Calculated properties

PBEsol at r2SCAN's lattice predicts that a nearest-neighbor V_Si–S_C pair in 4H-carborundum (4H polytype, charge -1, C1 but nearly Cs symmetry, atom: the defect's S, with 3 Si as neighbours) has a largest wavenumber from the one-atom partial Hessian (rest of the lattice frozen) of 378 cm^-1.

HSE06 at r2SCAN's lattice gives P on O's site in α-Al2O3 in R-3c (charge 0, C2 symmetry, atom: the defect's P, with 4 Al as neighbours) a largest wavenumber from the one-atom partial Hessian (rest of the lattice frozen) of 589 cm^-1.

PBEsol at r2SCAN's lattice gives Li on Ga's site in beta-Ga2O3 in C2/m (charge -2, at a 6-fold site of Ga, Cs symmetry, atom: the defect's Li, with 6 O as neighbours) a largest wavenumber from the one-atom partial Hessian (rest of the lattice frozen) of 414 cm^-1.

r²SCAN gives N on O's site next to Y on Zr's site in HfZrO4 in Pc (polar orthorhombic phase, Hf and Zr in alternate (001) planes, charge +2, at a 3-fold site of O, C1 symmetry, atom: the defect's N, with 2 O and 2 Hf as neighbours) (remark: the structure may be metastable in r2SCAN) a largest wavenumber from the one-atom partial Hessian (rest of the lattice frozen) of 809 cm^-1, a ν̃_E (intermediate-stiffness axis, all other atoms fixed) of 575 cm^-1 and a lowest principal Einstein frequency of the atom with the rest of the lattice held fixed of 544 cm^-1.

r²SCAN predicts that B on Ga's site next to a vacancy of Ga in zinc-blende GaAs in F-43m (charge -1, Cs symmetry, atom: the defect's B, with 4 As as neighbours) has a largest wavenumber from the one-atom partial Hessian (rest of the lattice frozen) of 484 cm^-1, a ν̃_E (intermediate-stiffness axis, all other atoms fixed) of 460 cm^-1 and a lowest principal Einstein frequency of the atom with the rest of the lattice held fixed of 456 cm^-1.

r²SCAN gives N on C's site next to a vacancy of C in C in Fd-3m (charge +1, C3v symmetry, atom: the defect's N, with 3 C as neighbours) a largest wavenumber from the one-atom partial Hessian (rest of the lattice frozen) of 909 cm^-1, a ν̃_E (intermediate-stiffness axis, all other atoms fixed) of 898 cm^-1 and a lowest principal Einstein frequency of the atom with the rest of the lattice held fixed of 691 cm^-1.

r²SCAN predicts that a nearest-neighbor V_Zn–S_O pair in zinc(II) oxide (ZnO) (charge -2, Cs symmetry, atom: the defect's S, with 3 Zn as neighbours) has a largest wavenumber from the one-atom partial Hessian (rest of the lattice frozen) of 327 cm^-1, a ν̃_E (intermediate-stiffness axis, all other atoms fixed) of 318 cm^-1 and a lowest principal Einstein frequency of the atom with the rest of the lattice held fixed of 263 cm^-1.

HSE06 at r2SCAN's lattice gives C on N's site next to Hf on Al's site in wurtzite AlN in P63mc (charge 0, C3v symmetry, atom: the defect's C, with 3 Al and 1 Hf as neighbours) a largest wavenumber from the one-atom partial Hessian (rest of the lattice frozen) of 772 cm^-1.

r²SCAN gives Zr on La's site next to interstitial O in hexagonal La2O3 in P-3m1 (charge +1, at a 6-fold site of O, C1 symmetry, atom: the defect's O, with 1 O, 1 Zr and 3 La as neighbours) a largest wavenumber from the one-atom partial Hessian (rest of the lattice frozen) of 687 cm^-1, a ν̃_E (intermediate-stiffness axis, all other atoms fixed) of 390 cm^-1 and a lowest principal Einstein frequency of the atom with the rest of the lattice held fixed of 295 cm^-1.

r²SCAN gives a nearest-neighbor F_O–Al_Sc pair in cubic scandium(III) oxide (charge -1, C1 symmetry, atom: the defect's Al, with 5 O and 1 F as neighbours) a largest wavenumber from the one-atom partial Hessian (rest of the lattice frozen) of 443 cm^-1, a ν̃_E (intermediate-stiffness axis, all other atoms fixed) of 391 cm^-1, a lowest principal Einstein frequency of the atom with the rest of the lattice held fixed of 346 cm^-1 and an ω_E (stiffest axis, all other atoms clamped, 80-site cell, 1 k-point) of 442 cm^-1.

r²SCAN predicts that a F_N center in gallium(III) nitride (GaN) (charge 0, C1 symmetry, atom: the defect's F, with 3 Ga as neighbours) has a largest wavenumber from the one-atom partial Hessian (rest of the lattice frozen) of 428 cm^-1, a ν̃_E (intermediate-stiffness axis, all other atoms fixed) of 324 cm^-1 and a lowest principal Einstein frequency of the atom with the rest of the lattice held fixed of 191 cm^-1.